Simulation summary

| compound | space group | case | theory | remark | result |
|---|---|---|---|---|---|
| BN | F-43m | N vacancy at the perfect screw dislocation, Burgers vector 1/2⟨110⟩, line along ⟨110⟩, lowest core structure found, one defect per 10.2 Å of line | r2SCAN | - | distance r from the core center, most stable site, charge state +1 0.7 Å; Voronoi excess volume, before segregation, of its most favourable core site at charge +1 11.2 % |
| cubic Nb | Im$\bar{3}$m, No. 229 | interstitial niobium atom at the 1/2⟨111⟩ edge dislocation, b = 1/2⟨111⟩, line direction ⟨112⟩, slip plane (110), defect spacing of 8.0 Å along the line | PBEsol | - | core-centre distance of the minimum-energy site 1.6 Å; excess Voronoi volume of its most stable site in the clean dislocation core 6.3 % |
| cubic W | Im$\bar{3}$m, No. 229 | Pt_W at the 1/2⟨111⟩ edge dislocation, b = 1/2⟨111⟩, line direction ⟨112⟩, slip plane (110), defect spacing of 7.7 Å along the line | PBEsol | - | core-centre distance of the minimum-energy site 0.7 Å |
| cubic Ge | Fd$\bar{3}$m, No. 227 | Ge_i at the Lomer dislocation, Burgers vector 1/2⟨110⟩, line along ⟨110⟩, glide plane (001), core structure: 5/7 ring, one defect per 16.1 Å of line | r2SCAN | the crystal between the cell's cores is strongly sheared | distance r from the core center, most stable site, charge state 0 1.0 Å; Voronoi excess volume, before segregation, of its most favourable core site at charge 0 9.9 % |